According to BEEF-vdW, HgAgPS4 in I-4 has a mh* (harmonic average over directions) of 0.727 m_0.
At the r²SCAN level, SnMg3Se4 in I-42m shows a mh* (harmonic average over directions) of 0.741 m_0.
At the rVV10 level, CO2-III in Cmce shows a mh* (harmonic average over directions) of 2.690 m_0.
At the GGA-PBEsol level, Ca3Ga3Si2SbO14 in P321 (+3% biaxial strain in the (0001) plane) (remark: doubtful) shows a mh* (harmonic average over directions) of 3.179 m_0.
At the r²SCAN level, BiHgSrNa in F-43m (under biaxial strain of -3% in the (001) plane) (remark: doubtful) shows a mh* (harmonic average over directions) of 0.174 m_0.
At the mBJ level, ordered CdSe0.75Te0.25 in Cm (under biaxial strain of +1.2% in the (100) plane) shows a mh* (harmonic average over directions) of 0.446 m_0.
At the GGA-PBEsol level, Al3Ga4As7 in C2 (ordered C2 structure with 62% unlike-atom pairs) shows a mh* (harmonic average over directions) of 0.145 m_0.
According to LDA, CaSeO4 in I41/a (remark: doubtful) has a mh* (harmonic average over directions) of 2.724 m_0.
At the LDA level, CClN in I4mm (P = 1.5 GPa) (remark: doubtful) shows a mh* (harmonic average over directions) of 1.416 m_0.
According to GGA-PBEsol, ZrAl2PbO6 in Amm2 (remark: doubtful) has a mh* (harmonic average over directions) of 1.239 m_0.
According to r²SCAN, ZnAg3KC6N6 in P312 (cell parameters taken from KAg3CdC6N6) (remark: doubtful: it relaxed to a cell whose proportions differ from the given one's by over 8%) has a mh* (harmonic average over directions) of 0.941 m_0.
According to mBJ, γ-Ge3N4 in Fd-3m (-2.4% biaxial strain parallel to (110), zero out-of-plane strain) has a mh* (harmonic average over directions) of 0.948 m_0 and a median energy of optical excitations of 10.01 eV.
At the GGA-PBEsol level, Nb2SrO6 in Pbcn (remark: doubtful) shows a mh* (harmonic average over directions) of 3.763 m_0.
At the GGA-PBEsol level, Cs2ScI5 in P4/mmm (remark: doubtful) shows a mh* (harmonic average over directions) of 0.783 m_0.
At the r²SCAN level, ordered Ba0.25Sr0.75O in Cmmm shows a mh* (harmonic average over directions) of 1.232 m_0.
At the mTASK level, ScRbTe2 in P63/mmc shows a mh* (harmonic average over directions) of 0.396 m_0.